## TaRhP [Pnma], (010) surface, 5.6 Å film
r²SCAN results
surface energy: 2.2 J/m2

## (110)-oriented La2 Mg1 surface [P4/mmm, no. 123], film 5.3 angstroms in thickness
r²SCAN results
surface energy: 0.8 J/m2

## (100)-oriented Al1 N6 Sc4 Y1 surface [C2/m, no. 12], film 14.2 angstroms in thickness
rev-vdW-DF2 results
remark: doubtful: it includes the strain energy of another functional's geometry
surface energy: 2.9 J/m2

## VHfTaC3 [I4mm], (110) surface, 4.4 Å film
SOGGA results
remark: doubtful: it includes the strain energy of another functional's geometry
surface energy: 2.0 J/m2

## (11-20)-oriented Pd1 Pt2 Sb2 surface [R-3m, no. 166], film 8.0 angstroms in thickness
MACE-MPA-0 (machine-learned potential) results
surface energy: 0.9 J/m2

## (010)-oriented Pt1 Sr1 Zn1 surface [Pnma, no. 62], film 8.9 angstroms in thickness
OFR2 results
remark: doubtful: it includes the strain energy of another functional's geometry
surface energy: 1.0 J/m2

## (100)-oriented Al3 Ge2 Sc2 surface [C2/m, no. 12], film 4.8 angstroms in thickness
r2SCAN+SOC results
remark: doubtful: it includes the strain energy of another functional's geometry
surface energy: 1.3 J/m2

## SrAg2SbAs [P4/nmm], (100) surface, 9.2 Å film
MS1 results
remark: doubtful: it includes the strain energy of another functional's geometry
surface energy: 0.6 J/m2

## (101)-oriented Ru1 Sc2 Zn2 surface [I4/mmm, no. 139], film 9.4 angstroms in thickness
MACE-MPA-0 (machine-learned potential) results
surface energy: 1.5 J/m2

## FeRhNi2 [I4/mmm], (100) surface, 8.9 Å film
HSE results
remark: doubtful: it includes the strain energy of another functional's geometry
surface energy: 2.2 J/m2

## PtNi2Si3 [R3m], (11-20) surface, 3.7 Å film
HSE results
remark: doubtful: it includes the strain energy of another functional's geometry
surface energy: 1.4 J/m2

## (110)-oriented Cl1 Cs1 F1 surface [I4/mmm, no. 139], film 9.0 angstroms in thickness
GGA-PBEsol results
surface energy: 0.1 J/m2